Simulation summary

## AlScO₃ (No. 11), (100) biaxial strain, ε = +1.5%
r2SCAN results
strain energy per atom: 4.209 meV/atom
direction-averaged in-plane stress σip (positive for tension): 3.765 GPa

## ordered GaAs₀.₅Sb₀.₅ (No. 8), +3% uniaxial deformation along [100]
r2SCAN results
strain energy per atom: 8.043 meV/atom
uniaxial normal stress (compression negative): 3.309 GPa

## C40 CrSi₂, (0001) biaxial strain, ε = -3%
PET-MAD-S 1.6 (machine-learned potential) results
strain energy per atom: 26.99 meV/atom
direction-averaged in-plane stress σip (positive for tension): -13.49 GPa

## ordered Sn₀.₀₆₂₅Ge₀.₇₅Si₀.₁₈₇₅ (No. 156), (0001) biaxial strain, ε = -1.5%
LDA results
strain energy per atom: 5.402 meV/atom
direction-averaged in-plane stress σip (positive for tension): -2.598 GPa

## CuRb₃I₂ (No. 71), (001) biaxial strain, ε = +0.5%
PBEsol results
strain energy per atom: 0.099 meV/atom
direction-averaged in-plane stress σip (positive for tension): 0.085 GPa

## BiYNa₂Te₃Se (No. 6), (010) biaxial strain, ε = +2%
PBEsol results
strain energy per atom: 4.500 meV/atom
direction-averaged in-plane stress σip (positive for tension): 1.160 GPa

## LiTlZrF6 (P312), -1.5% biaxial strain in the (0001) plane
BEEF-vdW results
strain energy per atom: 1.739 meV/atom
direction-averaged in-plane stress σip (positive for tension): -0.797 GPa

## Al₃In₂As₂Sb₃ (No. 160), (0001) biaxial strain, ε = -1.5%
PBEsol results
strain energy per atom: 4.789 meV/atom
direction-averaged in-plane stress σip (positive for tension): -1.816 GPa

## Nb₂TiBaO₈ (No. 164), -1.5% uniaxial deformation along [112̄0]
rev-vdW-DF2 results
strain energy per atom: 0.909 meV/atom
uniaxial normal stress (compression negative): -1.125 GPa

## ramsdellite TiO₂ (No. 62), (100) biaxial strain, ε = +2.4%
GFN1-xTB (tight binding) results
strain energy per atom: 7.700 meV/atom
direction-averaged in-plane stress σip (positive for tension): 5.047 GPa

## BiTl₂Ag₃O₆ (No. 12), (100) biaxial strain, ε = +1.6%
PBEsol results
strain energy per atom: 2.717 meV/atom
direction-averaged in-plane stress σip (positive for tension): 1.647 GPa

## Al₃InP₂Sb₂ (No. 8), [010], [001] shear strain component = +1.5%
PBEsol results
strain energy per atom: 0.568 meV/atom
shear stress σs: 0.473 GPa

## ordered Mg₀.₅Zn₀.₅Te (No. 122), (110) biaxial strain, ε = +1%
LDA results
strain energy per atom: 1.278 meV/atom
direction-averaged in-plane stress σip (positive for tension): 0.764 GPa

## ScInGaN3 (P3m1), +0.75% uniaxial strain along [0001]
TM results
strain energy per atom: 0.565 meV/atom
uniaxial normal stress (compression negative): 2.538 GPa

## ordered AlAs₀.₄Sb₀.₆ (No. 119), (001) biaxial strain, ε = -1%
r2SCAN results
strain energy per atom: 1.688 meV/atom
direction-averaged in-plane stress σip (positive for tension): -1.022 GPa

## ZnMg₂O₃ (No. 139), +1.6% uniaxial deformation along [001]
AM05 results
strain energy per atom: 1.605 meV/atom
uniaxial normal stress (compression negative): 3.236 GPa